- α-cristobalite SiO2(101) with 4.9 Si-CH3 per nm², etch step (*O)3Si(CH3) + H2O(g) → (*O)2Si(CH3)(OH) + *OH (H2O breaking the Si-O back bond), 1.63 nm² cell: rev-vdW-DF2//r2SCAN+rVV10 (remark: r2SCAN+rVV10 missed its lab check on barriers; a lower path may exist) activation energy from the adsorbed state 1.72 eV, saddle-point energy relative to the separated-reactant asymptote 1.39 eV, reverse activation energy 0.29 eV, overall energy barrier (largest rise from any state to a later one) 1.72 eV
- hydroxylated monoclinic HfO2(-111), with 2.3 terminal OH, 2.3 bridging OH and 2.3 H2O per nm², reaction O-H* + SiMe3(NMe2) → O-SiMe3* + HNMe2 (first ligand exchange), 1.31 nm² cell: r2SCAN+rVV10 (remark: this method missed its lab check on barriers; a higher saddle may lie on the way; a lower path may exist) activation energy from the adsorbed state 0.55 eV, saddle-point energy relative to the reactant asymptote -0.27 eV
- dimer-reconstructed Si(100)-(2×1) surface with each dimer atom capped by one F, etch step (*Ge)SiF3 + *Ge-F → *Ge + *Ge + SiF4(g) (SiF4 leaving, with a neighbour's F; once the site has reacted with 2 F2; Ge in place of two of the site's Si neighbours), 1.18 nm² cell: RPBE//r2SCAN+rVV10 (remark: r2SCAN+rVV10 missed its lab check on barriers) activation energy 0.42 eV, reverse barrier height referenced to the adsorbed products 1.63 eV
- otherwise H-covered Si(110), reaction SiH2Cl2(g) → SiHCl2* + H* (dissociative adsorption) at two bonded surface atoms (bare Ge and bare Ge), 1.25 nm² cell: RPBE//r2SCAN+rVV10 (remark: r2SCAN+rVV10 missed its lab check on barriers) activation energy from the adsorbed state 0.77 eV, ΔE_TS with reactants at infinite separation as reference 1.03 eV, reverse activation energy 1.85 eV, overall energy barrier (largest rise from any state to a later one) 1.03 eV
- amorphous Ta2O5 with 4.7 OH per 100 Å² of surface, reaction OH* + BuPO3H2 → O2P(OH)Bu* + H2O (BuPO3H2 = butylphosphonic acid), 1.27 nm² cell: ωB97M-V//r2SCAN+rVV10 (remark: r2SCAN+rVV10 missed its lab check on barriers; a higher saddle may lie on the way; a lower path may exist; one patch of a glass that a learned potential made; the slab has a lower form) activation barrier from the adsorbed state 0.10 eV, ΔE‡ relative to the separated reactants -2.16 eV
- pristine amorphous InGaZnO4, etch step CH2F2(g) → CH2F (on 1 O) + F (on 2 Zn) (CH2F2 breaking its C-F bond), 1.16 nm² cell: r2SCAN+rVV10 (remark: not checked against measurements; one patch of a glass that a learned potential made) activation energy from the adsorbed state 1.44 eV, saddle-point energy relative to the separated-reactant asymptote 0.56 eV, reverse activation energy 2.31 eV
- Cu2O(100) with 5.6 bridging OH per nm² (a model of copper's native oxide), reaction Ru(EtCp)(dmpd) → C14H19Ru* + H* (by C-H scission; Ru(EtCp)(dmpd) = (2,4-dimethylpentadienyl)(ethylcyclopentadienyl)ruthenium), 1.43 nm² cell: r2SCAN+rVV10 (remark: this method missed its lab check on barriers; crowded by its periodic images) activation barrier from the adsorbed state 1.58 eV
- AlN(10-10), with one NH2 on each top Al and one H on each top N, reaction N-H* + N-AlEt2* → (N)2AlEt* + C2H6 (later ligand exchange; following N-H* + AlEt3 → N-AlEt2* + C2H6; the grafted Al is bonded to one N and one NH2 of the surface), 0.93 nm² cell: HSE06-D3(BJ)//r2SCAN+rVV10 (remark: r2SCAN+rVV10 missed its lab check on barriers; a higher saddle may lie on the way; a lower path may exist) activation energy 1.44 eV, E_b,rev referenced to the adsorbed products 0.88 eV
- clean (111) facet of Cu, reaction EtI → I* + C2H5* (EtI = iodoethane), 0.88 nm² cell: RPBE//r2SCAN+rVV10 (remark: r2SCAN+rVV10 missed its lab check on barriers) activation barrier from the adsorbed state 0.33 eV, ΔE‡ relative to the separated reactants 0.52 eV
- clean (110) facet of W, reaction Si2Cl6 → Si2Cl3* + Cl* + Cl* + Cl* (in which further bonds part too), 1.13 nm² cell: RPBE//r2SCAN+rVV10 (remark: r2SCAN+rVV10 missed its lab check on barriers; a lower, reacted state exists) activation barrier from the adsorbed state -0.32 eV
- Ir(111) bearing 1.0 terrace Cl per nm², etch step *Ir + *Cl → IrCl(g) (the Ir is an adatom, and takes Cl from the terrace), 1.02 nm² cell: RPBE//r2SCAN+rVV10 (remark: not checked against measurements; its electronic state is in doubt; the saddle may be that of another motion) activation energy 0.04 eV, reverse barrier height referenced to the adsorbed products 0.55 eV
- amorphous TiO2 with 4.1 OH per 100 Å² of surface, reaction C2H3O2* + H2 → AcOH + H* at a full inhibitor layer of acetic acid (bound by AcOH + OH* → C2H3O2* + H2O; 4.1 per nm²), 1.46 nm² cell: r2SCAN+rVV10 (remark: this method missed its lab check on layers' densities and losses; a higher saddle may lie on the way; one patch of a glass that a learned potential made) activation barrier from the adsorbed state 1.75 eV, ΔE‡ relative to the separated reactants 1.67 eV